Computed values

Compound & System & Functional & Net spin moment (charge -1) [μB] \\
\hline
GaAs & defect pair of boron at the gallium position and magnesium at the gallium position & HSE06 & 0 \\